DFT results

formula; space group; system; functional; result; measured
OsHfB2; No. 62; -; r2SCAN; "theoretical density 14.27 g cm⁻³; energy relative to competing phases 84 meV per atom; crystal binding energy relative to isolated atoms 7.43 eV/atom; DOS at the Fermi level 0.21 per eV per atom"; -
CrAgAl2; Fm-3m; -; r2SCAN; "theoretical density 5.68 g cm⁻³; energy relative to competing phases 158 meV per atom; crystal binding energy relative to isolated atoms 3.39 eV/atom; DOS at the Fermi level 0.37 per eV per atom"; -
Sc3MgPtP5; P3m1; -; r2SCAN+rVV10; "theoretical density 4.63 g cm⁻³; energy relative to competing phases 102 meV per atom; crystal binding energy relative to isolated atoms 5.08 eV/atom; DOS at the Fermi level 0.12 per eV per atom"; -
Fr5BiH2; Ibam; -; r2SCAN+rVV10; "theoretical density 6.26 g cm⁻³; energy relative to competing phases 16 meV per atom"; -
NiIrTaTe2; P63mc; -; r2SCAN+rVV10; "theoretical density 10.77 g cm⁻³; crystal binding energy relative to isolated atoms 5.43 eV/atom; DOS at the Fermi level 0.89 per eV per atom"; -
IrInCoS4; No. 13; -; r2SCAN+rVV10; "theoretical density 5.83 g cm⁻³; energy relative to competing phases 39 meV per atom; crystal binding energy relative to isolated atoms 4.50 eV/atom"; -
TeS2; No. 3; -; r2SCAN+rVV10; "theoretical density 3.80 g cm⁻³; crystal binding energy relative to isolated atoms 2.81 eV/atom"; -
Si2Bi2Se; No. 147; -; r2SCAN+rVV10; "theoretical density 6.62 g cm⁻³; energy relative to competing phases 74 meV per atom; crystal binding energy relative to isolated atoms 3.57 eV/atom; DOS at the Fermi level 0.09 per eV per atom"; -
PdSi3; P63/mmc; -; r2SCAN; "theoretical density 4.97 g cm⁻³; energy relative to competing phases 316 meV per atom; crystal binding energy relative to isolated atoms 4.47 eV/atom; DOS at the Fermi level 0.35 per eV per atom"; -
Bi2SrO6; No. 162; -; r2SCAN; "theoretical density 6.91 g cm⁻³; energy relative to competing phases 22 meV per atom; crystal binding energy relative to isolated atoms 4.06 eV/atom"; -
Pd5La; No. 191; -; r2SCAN; "theoretical density 10.08 g cm⁻³; energy relative to competing phases -36 meV per atom; crystal binding energy relative to isolated atoms 4.67 eV/atom; DOS at the Fermi level 0.99 per eV per atom"; -
InMg3Sr; No. 129; -; r2SCAN; "theoretical density 3.30 g cm⁻³; energy relative to competing phases -4 meV per atom; crystal binding energy relative to isolated atoms 2.13 eV/atom; DOS at the Fermi level 0.29 per eV per atom"; -
Cs2KMgInSn3; P212121; -; r2SCAN; "theoretical density 3.64 g cm⁻³; energy relative to competing phases 58 meV per atom; crystal binding energy relative to isolated atoms 2.30 eV/atom"; -
GaGeF7; No. 131; -; r2SCAN+rVV10; "theoretical density 3.27 g cm⁻³; energy relative to competing phases 108 meV per atom; crystal binding energy relative to isolated atoms 4.11 eV/atom"; -
BiLaO2; No. 2; -; r2SCAN+rVV10; "theoretical density 7.43 g cm⁻³; energy relative to competing phases 136 meV per atom; crystal binding energy relative to isolated atoms 5.62 eV/atom"; -
Pt2SnVSe6; Pm; -; r2SCAN+rVV10; "theoretical density 7.97 g cm⁻³; energy relative to competing phases 86 meV per atom; crystal binding energy relative to isolated atoms 4.23 eV/atom; DOS at the Fermi level 0.23 per eV per atom"; -
wadsleyite (Mg2SiO4); Imma; -; r2SCAN; "theoretical density 3.47 g cm⁻³; energy relative to competing phases 38 meV per atom; crystal binding energy relative to isolated atoms 5.82 eV/atom"; density 3.47 g/cm³ (β, 298 K)
RuCrSrBaO6; No. 216; -; r2SCAN; "theoretical density 6.48 g cm⁻³; energy relative to competing phases 27 meV per atom; crystal binding energy relative to isolated atoms 5.45 eV/atom"; -
SnTl4S3; No. 14; -; r2SCAN+rVV10; "theoretical density 7.78 g cm⁻³; energy relative to competing phases 3 meV per atom; crystal binding energy relative to isolated atoms 3.21 eV/atom"; SnTl4S3 (tetragonal, P4/ncc): density 7.84 g/cm³
ZrSr3Se5; No. 51; -; r2SCAN; "theoretical density 4.33 g cm⁻³; energy relative to competing phases 41 meV per atom; crystal binding energy relative to isolated atoms 4.70 eV/atom"; -
Mo2TaC2; No. 164; -; r2SCAN; "theoretical density 11.11 g cm⁻³; crystal binding energy relative to isolated atoms 7.24 eV/atom; DOS at the Fermi level 0.225 per eV per atom"; -
ScPS4; No. 14; -; r2SCAN; "theoretical density 2.15 g cm⁻³; energy relative to competing phases 13 meV per atom; crystal binding energy relative to isolated atoms 4.28 eV/atom"; -
PbPdNd2; No. 62; -; r2SCAN; "theoretical density 8.80 g cm⁻³; DOS at the Fermi level 0.693 per eV per atom"; -
In2SbSe5; Pm; no spin; r2SCAN+rVV10; "theoretical density 5.57 g cm⁻³; crystal binding energy relative to isolated atoms 3.18 eV/atom; DOS at the Fermi level 0.067 per eV per atom"; -
TiRuTeO7; C2221; -; r2SCAN+rVV10; "theoretical density 6.08 g cm⁻³; energy relative to competing phases 44 meV per atom; crystal binding energy relative to isolated atoms 5.15 eV/atom; DOS at the Fermi level 0.03 per eV per atom"; -
ZrTiMn3Ni; R3; -; r2SCAN; "theoretical density 6.70 g cm⁻³; crystal binding energy relative to isolated atoms 4.31 eV/atom; DOS at the Fermi level 0.799 per eV per atom"; -
HfMoSb; I4/mmm; -; r2SCAN; "theoretical density 10.39 g cm⁻³; crystal binding energy relative to isolated atoms 5.22 eV/atom; DOS at the Fermi level 0.17 per eV per atom"; -
Sc2S3; No. 166; spin-restricted; r2SCAN+rVV10; "theoretical density 2.90 g cm⁻³; crystal binding energy relative to isolated atoms 5.67 eV/atom"; Sc2S3 (Fddd): density 2.897 g/cm³ (pycnometry), cohesive energy 5.71 eV per atom (heats of formation)
WMn2Si; No. 225; -; r2SCAN; "theoretical density 11.25 g cm⁻³; energy relative to competing phases 127 meV per atom; crystal binding energy relative to isolated atoms 4.91 eV/atom; DOS at the Fermi level 0.25 per eV per atom"; -
MgMoF8; P-1; -; r2SCAN+rVV10; "theoretical density 3.50 g cm⁻³; energy relative to competing phases 30 meV per atom; crystal binding energy relative to isolated atoms 4.52 eV/atom"; -
WTe; No. 176; spin-restricted; r2SCAN+rVV10; "theoretical density 9.48 g cm⁻³; crystal binding energy relative to isolated atoms 5.48 eV/atom; DOS at the Fermi level 0.547 per eV per atom"; -
WCs6As4; No. 215; -; r2SCAN; "theoretical density 3.66 g cm⁻³; energy relative to competing phases 217 meV per atom; crystal binding energy relative to isolated atoms 2.49 eV/atom"; -